Computed values

Q: What does RPBE//rev-vdW-DF2 give for the reaction ZnBr* + H* → Zn* + HBr* on Mo(110) (remark: this method puts whole depositions too far uphill)?
A: The reaction energy (each species adsorbed separately) is 1.96 eV.

Task: estimate the r²SCAN+rVV10 result for the reaction RuO4 → RuO3* + O* at a full inhibitor layer of thiophene (bound by thiophene → C4H4S*; 2.5 per nm²) on clean Ru(0001) (lateral cell area: 1.57 nm²) (remark: not checked against measurements; other bonds change too).
Answer: reaction energy (from the separated reactants to the adsorbed products) -3.52 eV

Q: What does r²SCAN+rVV10 give for the reaction O-H* + Hf(MeCp)2Me2 → O-Hf(MeCp)2Me* + CH4 (Hf(MeCp)2Me2 = dimethylbis(methylcyclopentadienyl)hafnium) at a full inhibitor layer of aniline (bound by aniline + OH* → C6H6N* + H2O; 4.2 per nm²), less one molecule per cell, on a-HfO2 slab with 6.7 surface OH per nm² (lateral cell area: 1.19 nm²) (remark: not checked against measurements; a surface atom is drawn up, over an unknown barrier; one patch of a glass that a learned potential made)?
A: The reaction energy (from the separated reactants to the adsorbed products) is -0.18 eV and the reaction energy (from the separated reactants to the separated products) is -0.29 eV.

Task: estimate the optB88-vdW//rev-vdW-DF2 result for the reaction Al(N(CH3)2)3* + ScCp2Cl* → Al(N(CH3)2)3Cl* + ScCp2* on Al/Sc-terminated Al3Sc(111) (remark: this method puts whole depositions too far uphill).
Answer: reaction energy (each species adsorbed separately) 0.04 eV

Q: What does rev-vdW-DF2 give for the elementary step acac* → CH3C(O)CC(CH3)O* + H* on the (211) surface of iridium (acac: acetylacetonate) (remark: not checked against measurements)?
A: The reaction energy (each species adsorbed separately) is -0.38 eV.

Q: What does r²SCAN+rVV10//rev-vdW-DF2 give for RhCl(PF3)2* + Al(CH3)2* → Al(CH3)2Cl* + Rh(PF3)2* on Rh(211) (remark: this method puts whole depositions too far uphill; a bond is so stretched that an adsorbate may be little more than its pieces; the slab's lower magnetic state isn't used)?
A: The reaction energy (each species adsorbed separately) is 0.12 eV.

Q: What does optB88-vdW//r²SCAN+rVV10 give for the reaction [C2H5O]* + MoOCl4 → Cl* + [C2H5O]MoOCl3 at a full inhibitor layer of ethanol (bound by EtOH → C2H5O* + ½ H2; 6.7 per nm²) on bare W(110) (1.48 nm² cell) (remark: not checked against measurements; other bonds change too)?
A: The reaction energy (from the separated reactants to the adsorbed products) is -1.81 eV and the reaction energy (from the separated reactants to the separated products) is -0.30 eV.

Q: What does optB88-vdW//r²SCAN+rVV10 give for the reaction O-H* + Ru(dmpd)2 → O-Ru(dmpd)* + Hdmpd (Ru(dmpd)2 = bis(2,4-dimethylpentadienyl)ruthenium) on methylated amorphous SiO2 (a model of SiOCH), with 2.8 Si-CH3 and 1.4 OH per nm² (1.45 nm² cell) (remark: not checked against measurements; one patch of a glass that a learned potential made; the slab may have a lower form)?
A: The reaction energy (from the separated reactants to the adsorbed products) is -0.90 eV, the reaction energy (from the separated reactants to the separated products) is 0.74 eV and the desorption energy of the gaseous product is 1.64 eV.

Q: What does HSE06-D3(BJ)//r²SCAN+rVV10 give for the reaction N-H* + Mo(NtBu)2(NMe2)2 → N-Mo(NtBu)(NHtBu)(NMe2)2* (Mo(NtBu)2(NMe2)2 = bis(tert-butylimido)bis(dimethylamido)molybdenum) on amorphous Si3N4 with surface densities of 4.3 NH2 and 4.3 NH per nm² (lateral cell area: 2.33 nm²) (remark: not checked against measurements; its edge-sharing tetrahedra may be unusually reactive; one patch of a glass that a learned potential made; the slab has a lower form)?
A: The reaction energy (from the separated reactants to the adsorbed products) is -0.74 eV.

Q: What does rev-vdW-DF2 give for the reaction MoH2Cp2* → MoHCp2* + H* on Si-terminated hexagonal MoSi2(10-11) (remark: this method puts whole depositions too far uphill; the surface itself rearranges)?
A: The reaction energy (each species adsorbed separately) is -1.12 eV.

Task: estimate the r²SCAN+rVV10 result for the reaction C2H5* → H* + C2H4(g) (β-hydride elimination; the group's β H atom goes to a surface Ge atom that is two bonds from its site) at the two atoms of one dimer (Ge-C2H5 and Ge-H) on otherwise clean silicon (001)-(2×1) surface whose top atomic layer is germanium (2.36 nm² slab cell) (remark: not checked against measurements; a state with two lone dangling bonds may have a lower, spin-polarized form; its electronic state is in doubt).
Answer: reaction energy (to the separated products) 1.94 eV and desorption energy of the gaseous product 0.63 eV

Q: What does r²SCAN+rVV10//rev-vdW-DF2 give for the reaction Al(CH3)(Cp)* → Al(CH3)* + (Cp)* on Al/Ni-terminated NiAl(110) (remark: this method puts whole depositions too far uphill)?
A: The reaction energy (each species adsorbed separately) is -0.38 eV.